With r2SCAN meta-GGA, we obtain for monoclinic Ca2LaInS4 (No. 10) (under biaxial strain of +2.4% in the (001) plane) a strain-induced change in total energy of 6.667 meV/atom and an average of the two in-plane principal stresses (tension taken as positive) of 1.750 GPa.
Calculations on orthorhombic MoF6 (+1.5% [001] uniaxial strain) with rev-vdW-DF2 yield a strain-induced change in total energy of 0.146 meV/atom and a uniaxial stress σ (positive in tension) of 0.225 GPa.
With PET-MAD-S 1.6 (machine-learned potential), we obtain for monoclinic HfTaNb4B8 (No. 12) (under biaxial strain of +1.5% in the (001) plane) a strain-induced change in total energy of 8.084 meV/atom and an average of the two in-plane principal stresses (tension taken as positive) of 8.000 GPa.
With r²SCAN+rVV10, we obtain for PbGe3SSe3 (Cm) (-1.5% uniaxial strain along [010]) a strain-induced change in total energy of 0.983 meV/atom and a uniaxial stress σ (positive in tension) of -0.867 GPa.
With GFN1-xTB (tight binding), we obtain for trigonal AgCu8 (No. 162) (+1% [1-100] uniaxial strain) a strain-induced change in total energy of 0.347 meV/atom and a uniaxial stress σ (positive in tension) of 0.580 GPa.
With r2SCAN meta-GGA, we obtain for trigonal Sn3Ge2Si7 (No. 156) (under biaxial strain of +1% in the (11-20) plane) a strain-induced change in total energy of 2.476 meV/atom and an average of the two in-plane principal stresses (tension taken as positive) of 1.633 GPa.
Calculations on rhombohedral In4Al3NAs6 (No. 160) (under biaxial strain of +3% in the (0001) plane) with GAM yield a strain-induced change in total energy of 15.54 meV/atom and an average of the two in-plane principal stresses (tension taken as positive) of 3.111 GPa.
Calculations on hexagonal TaN (No. 189) (+2% [1-100] uniaxial strain) with DFT (PBEsol) yield a strain-induced change in total energy of 6.021 meV/atom and a uniaxial stress σ (positive in tension) of 8.651 GPa.
Calculations on cubic SrSnO3 (Pm-3m) (+1.5% biaxial strain in the (111) plane) with rigid-ion Morse (force field) yield a strain-induced change in total energy of 5.535 meV/atom and an average of the two in-plane principal stresses (tension taken as positive) of 4.305 GPa.
Calculations on cinnabar CdTe (under +1.5% shear between [11-20] and [1-100]) with Stillinger-Weber (force field) yield a strain-induced change in total energy of 0.184 meV/atom and a shearing stress of 0.120 GPa.
Calculations on trigonal ZnHgSSe (No. 156) (under biaxial strain of -1.5% in the (10-10) plane) with Stillinger-Weber (force field) yield a strain-induced change in total energy of 3.894 meV/atom and an average of the two in-plane principal stresses (tension taken as positive) of -1.748 GPa.
With PET-OMAD-S (machine-learned potential), we obtain for rhombohedral Nb7Ni6 (No. 166) (+1% [1-100] uniaxial strain) a strain-induced change in total energy of 0.772 meV/atom and a uniaxial stress σ (positive in tension) of 1.783 GPa.
Calculations on trigonal InGeTe3 (No. 162) (under biaxial strain of +0.5% in the (0001) plane) with rev-vdW-DF2 yield a strain-induced change in total energy of 0.368 meV/atom and an average of the two in-plane principal stresses (tension taken as positive) of 0.399 GPa.
Calculations on orthorhombic CsNaMgPb (No. 40) (-0.75% [001] uniaxial strain) with DFT (PBEsol) yield a strain-induced change in total energy of 0.187 meV/atom and a uniaxial stress σ (positive in tension) of -0.171 GPa.
With CHGNet 0.3.0 (machine-learned potential), we obtain for hexagonal Y3NiLiCuAl3 (No. 190) (under biaxial strain of +0.8% in the (0001) plane) a strain-induced change in total energy of 0.520 meV/atom and an average of the two in-plane principal stresses (tension taken as positive) of 0.487 GPa.
With PET-OMAD-S+D3(BJ) (machine-learned potential), we obtain for pyrite-type SiN2 (under biaxial strain of -2.4% in the (001) plane) a strain-induced change in total energy of 23.82 meV/atom and an average of the two in-plane principal stresses (tension taken as positive) of -22.68 GPa.
With SevenNet-l3i5 (machine-learned potential), we obtain for monoclinic Cu2ZnGa2S5 (No. 8) (under biaxial strain of +2.4% in the (010) plane) a strain-induced change in total energy of 8.596 meV/atom and an average of the two in-plane principal stresses (tension taken as positive) of 2.912 GPa.
Calculations on φ-AgIn2 (I4/mcm) (+1% uniaxial strain along [110]) with HSEsol (remark: doubtful: the k-mesh, or the interpolation on it, may be too coarse) yield a strain-induced change in total energy of 0.017 meV/atom and a uniaxial stress σ (positive in tension) of -0.115 GPa.
With r²SCAN+D3(BJ), we obtain for orthorhombic C4H10N2O4 (No. 56) ((010) plane strained biaxially by +2%, remaining dimensions unchanged) a strain-induced change in total energy of 0.840 meV/atom and an average of the two in-plane principal stresses (tension taken as positive) of 0.787 GPa.
With DFT (PBEsol), we obtain for BeHg4Te5 (I-4) (+0.8% biaxial strain in the (001) plane) a strain-induced change in total energy of 0.541 meV/atom and an average of the two in-plane principal stresses (tension taken as positive) of 0.348 GPa.
Calculations on monoclinic Hg3BiI3 (No. 6) (-4.5% [010] uniaxial strain) with DFT (PBEsol) yield a strain-induced change in total energy of 4.287 meV/atom and a uniaxial stress σ (positive in tension) of -0.657 GPa.
Calculations on monoclinic Fe5CoNi (No. 8) (under biaxial strain of -1.5% in the (100) plane) with PET-OMat-S (machine-learned potential) yield a strain-induced change in total energy of 4.215 meV/atom and an average of the two in-plane principal stresses (tension taken as positive) of -3.903 GPa.
Calculations on tetragonal Co5Pd (No. 123) ((110) plane strained biaxially by +3%, remaining dimensions unchanged) with SevenNet-l3i5 (machine-learned potential) yield a strain-induced change in total energy of 24.50 meV/atom and an average of the two in-plane principal stresses (tension taken as positive) of 10.74 GPa.
With r2SCAN meta-GGA, we obtain for orthorhombic Ga5N2P2As (No. 44) ([010] axis strained by +2%, remaining dimensions unchanged) a strain-induced change in total energy of 4.302 meV/atom and a uniaxial stress σ (positive in tension) of 4.076 GPa.
With PBEsol+D3(BJ), we obtain for Ag (Fm-3m) (+1.5% biaxial strain in the (111) plane) (remark: doubtful: the k-mesh, or the interpolation on it, may be too coarse) a strain-induced change in total energy of 5.027 meV/atom and an average of the two in-plane principal stresses (tension taken as positive) of 3.416 GPa.
With MACE-MPA-0 (machine-learned potential), we obtain for B20 MnSi (+1% [001] uniaxial strain) a strain-induced change in total energy of 1.097 meV/atom and a uniaxial stress σ (positive in tension) of 2.963 GPa.
With PET-OMat-S (machine-learned potential), we obtain for L12 Ni3Al (+0.8% [111] uniaxial strain) a strain-induced change in total energy of 0.693 meV/atom and a uniaxial stress σ (positive in tension) of 2.442 GPa.
Calculations on cubic In2Ge2O7 ((111) plane strained biaxially by +1.5%, remaining dimensions unchanged) with r2SCAN meta-GGA yield a strain-induced change in total energy of 6.261 meV/atom and an average of the two in-plane principal stresses (tension taken as positive) of 6.797 GPa.
With Stillinger-Weber (force field), we obtain for Cd4Zn2S3Te3 (Cm) (+1% biaxial strain in the (001) plane) a strain-induced change in total energy of 1.818 meV/atom and an average of the two in-plane principal stresses (tension taken as positive) of 1.062 GPa.
With PET-OMat-S (machine-learned potential), we obtain for MgMnSi (P4/nmm) (+1.2% uniaxial strain along [001]) a strain-induced change in total energy of 0.914 meV/atom and a uniaxial stress σ (positive in tension) of 1.586 GPa.
Calculations on Ti3AlC2 MAX phase (under biaxial strain of -1% in the (11-20) plane) with PET-MAD-S 1.6 (machine-learned potential) yield a strain-induced change in total energy of 2.764 meV/atom and an average of the two in-plane principal stresses (tension taken as positive) of -3.623 GPa.
Calculations on rhombohedral V2TiZr2N5 (No. 160) (-0.75% [0001] uniaxial strain) with PET-OMat-S (machine-learned potential) yield a strain-induced change in total energy of 0.568 meV/atom and a uniaxial stress σ (positive in tension) of -2.292 GPa.